At the DFT (PBEsol) level, the magnesium copper arsenide Mg3Cu3As4 [P-43m, cubic] shows an a of 5.800 Å, a crystal density of 4.795 g cm⁻³ and a nearest-neighbor distance averaged over all atoms of 2.487 Å.

At the DFT (r2SCAN) level, ordered NiGe0.125Si0.875 [Pm, monoclinic] shows a volume of 12.1 Å³/atom.

At the DFT (r2SCAN) level, Bi3SbSe3Te3 [Cm, monoclinic] (+3% (001) biaxial strain, out-of-plane dimension fixed) shows a strain energy per atom of 8.526 meV atom⁻¹ and an average in-plane stress (σ_xx + σ_yy)/2 (tensile > 0) of 1.275 GPa.

According to DFT (LDA), the lead silicide Pb3Si7 [R3m, rhombohedral] has a density of electronic states g(E) within roughly 0.2 eV on either side of the Fermi level of 0.069 states/eV per atom.